DFT results

BaNa6Br8 [Fm-3m]; r2SCAN+rVV10; avg. Bader charge (Na) 0.88 e; avg. Bader charge (Ba) 1.50 e; avg. Bader charge (Br) -0.85 e
MnRb2F5 [P4/mmm]; r2SCAN+U shifted to the HSE06 gap; ordinary refractive index at 589 nm 1.46; n (E ∥ c, λ = 589 nm) 1.42
Nb2O5 [P2_1/m]; r2SCAN+rVV10; average electron effective mass 1.20 mₑ; vs expt.: Nb2O5 (phase not stated): electron mass = 3 m_e (density-of-states)
K2OsN3O5Cl3 [P2_1/m]; DFT (r2SCAN); n(Cl 3p) per atom summed over filled states 5.5; normalized first moment of the occupied Cl 3p projected density of states about the VBM -1.93 eV; n(O 2p) per atom summed over filled states 4.4; normalized first moment of the occupied O 2p projected density of states about the VBM -3.96 eV
C2H10Cl4CuN2 [P2_1/c]; r2SCAN+rVV10 shifted to the HSE06 gap; long-wavelength refractive index 1.81; ε_inf 3.28; optical constant n at 589 nm 1.91; long-wavelength birefringence 0.043; birefringence at 589 nm 0.066; Abbe number Vd 7.3
C6H13Cl2NO [P-1]; r2SCAN+rVV10; electron DOS effective mass 3.9 mₑ; 300 K effective density of conduction-band states NC 1.9e+20 cm^-3; energy distance from the lowest conduction band to the next 0.17 eV; mh 2.9 mₑ; hole density-of-states effective mass 6.3 mₑ; effective density of states in the valence band at 300 K 4e+20 cm^-3
CoCuTeO6 [Pc]; r2SCAN+U shifted to the HSE06 gap; theoretical absorption onset relative to the band gap 0.26 eV; direct optical absorption onset E_onset at 10 μm⁻¹ 2.44 eV; optical absorption coefficient for vertical transitions at a wavelength of 589 nm 0.00 per μm; ideal PCE at 0.5 μm absorber thickness (direct transitions only) 15.3 %
Bi2Pt6P [C2/m]; DFT (r2SCAN); mean interband ε″ (800–2500 nm) 40
Hf4ScP5 [R-3m]; DFT (r2SCAN); optical absorption per unit volume of a small spherical particle in water between 400 and 700 nm 19 μm²/μm³; optical absorption per unit volume of a small spherical particle in water between 700 and 1350 nm 9.8 μm²/μm³
ZnAg3Ca2 [Cm]; DFT (r2SCAN); shear modulus G 19.2 GPa; E 51.5 GPa; Poisson ratio 0.34; density ρ 5.79 g/cm^3; bulk modulus (K) 53.7 GPa; universal anisotropy 0.35
Cu(NH3)2CO3 [P2_1/c]; r2SCAN+rVV10; NN N–H separation 1.02 Å; NN C–O separation 1.26 Å; NN Cu–N separation 1.97 Å
CeLaK2S4 [P2/m]; r2SCAN+rVV10; net spin moment 0.12 Bohr magnetons per atom
PdSeIBr [P-1]; r2SCAN+rVV10; avg. Bader charge (Pd) 0.20 e; avg. Bader charge (Se) 0.14 e; avg. Bader charge (I) -0.11 e; avg. Bader charge (Br) -0.22 e
V2CuAg2BaO8 [P-1]; DFT (r2SCAN); n(Ag 4d) per atom summed over filled states 9.9; normalized first moment of the occupied Ag 4d projected density of states about the VBM -1.76 eV; n(Ba 5p) per atom summed over filled states 5.9; normalized first moment of the occupied Ba 5p projected density of states about the VBM -11.21 eV; n(Cu 3d) per atom summed over filled states 9.2; normalized first moment of the occupied Cu 3d projected density of states about the VBM -2.32 eV
UTbPb2S6 [R3]; r2SCAN+rVV10; μ_net without 4f moments 0.00 μB per formula unit
Pt2CaGe2 [C2/m]; DFT (r2SCAN); mean interband ε″ (800–2500 nm) 20
InYS3 [R-3]; DFT (r2SCAN); Vzz(S) -6.60 ×10²¹ V/m²; asymmetry parameter of the electric field gradient at S 0.71; abs(CQ) for S 11.1 MHz; highest pure quadrupole resonance frequency of sulfur 5.98 MHz
Pb2Sb2S5 [Pnma]; r2SCAN+rVV10 shifted to the HSE06 gap; refractive index na at 589 nm 3.83; RI at 589 nm (along b) 5.30; n (E ∥ c, λ = 589 nm) 4.42
BiAuYb [P6_3mc]; hybrid DFT (HSE06); theoretical SOC-corrected band gap 0.00 eV
CsSn2As3O12 [R-3c]; DFT (r2SCAN); Pugh's ratio B/G 2.28; speed of longitudinal sound waves 5.83 km s⁻¹; shear wave velocity 3.07 km s⁻¹; Debye sound velocity vD 3.43 km s⁻¹; Debye temperature TD 410 K; κ_min 1.1 W/mK
In4Au4Sr3 [Immm]; DFT (r2SCAN); C44 17.2 GPa; C55 14.7 GPa; C66 44.9 GPa
Pt5MgSi [P4/mmm]; DFT (r2SCAN); V/N 15.4 Å3/atom
SnNb6Ta [Pm-3]; DFT (r2SCAN); DOS at EF 0.83 per eV per atom
C5H7ClNO4PZn [P2_1/c]; r2SCAN+rVV10; first-order pressure coefficient of the electronic gap 66.8 meV/GPa; theoretical band gap volume deformation potential -1.31 eV; theoretical direct-gap volume deformation potential aV -1.14 eV; bulk modulus (K) 19.6 GPa
VCsOBr4 [C2]; r2SCAN+rVV10; V/N 29.9 Å3/atom
AlNbTiC [P-6m2]; DFT (r2SCAN); optical absorption per unit volume of a small spherical particle in water between 400 and 700 nm 12 μm²/μm³; optical absorption per unit volume of a small spherical particle in water between 700 and 1350 nm 5.4 μm²/μm³
Fe6La2SrSi6 [I4/mmm]; DFT (r2SCAN); DOS at EF 0.48 per eV per atom
PuFeCd2O6 [R-3]; r2SCAN+U; Fe local moment 4.00 μ_B; Pu local moment 2.95 μ_B; O local moment 0.04 μ_B
Ge2AsS2 [C2/m]; r2SCAN+rVV10; DOS at EF 0.18 per eV per atom
Pu2AgK3Se6 [C2/m]; r2SCAN+rVV10; n(K 3p) per atom summed over filled states 6.0; normalized first moment of the occupied K 3p projected density of states about the VBM -13.43 eV; n(Ag 4d) per atom summed over filled states 9.9; normalized first moment of the occupied Ag 4d projected density of states about the VBM -2.83 eV; n(Pu 6d) per atom summed over filled states 2.4; n(Pu 5f) per atom summed over filled states 5.1
CrCe8S17 [C2/m]; DFT (r2SCAN); spontaneous magnetization 0.079 T; spin polarization ratio at the Fermi level 96 %
C24H24BN [I-42m]; r2SCAN+rVV10; electron DOS effective mass 3.8 mₑ; 300 K effective density of conduction-band states NC 1.9e+20 cm^-3; energy distance from the lowest conduction band to the next 0.07 eV; mh 15 mₑ; hole density-of-states effective mass 19 mₑ; effective density of states in the valence band at 300 K 2.1e+21 cm^-3